Simulation summary

transition-state theory on rev-vdW-DF2//r2SCAN+rVV10 gives the reaction Mo(cht)(CO)3 → Mo(cht)(CO)2* + CO (Mo(cht)(CO)3 = tricarbonyl(cycloheptatriene)molybdenum) at a full inhibitor layer of butylphosphonic acid (bound by BuPO3H2 + OH* → PC4H10O3* + H2O; 3.4 per nm²), less one molecule per cell, on amorphous SiO2 surface with an OH density of 4.1 nm⁻² (at a gas pressure of 10 Pa, in a 1.45 nm² simulation cell) (remark: not checked against measurements; a spectator ligand has slipped on or left its metal; from a constrained structure, not a true saddle; one patch of a glass that a learned potential made; the slab has a lower form; with estimated vibrations) a log10 of the net rate per site in s⁻¹, ignoring competing reactions (150 °C) of -22.1, a log10 of the net rate per site in s⁻¹, ignoring competing reactions (250 °C) of -18.1 and a log10 of the net rate per site in s⁻¹, ignoring competing reactions (350 °C) of -15.4.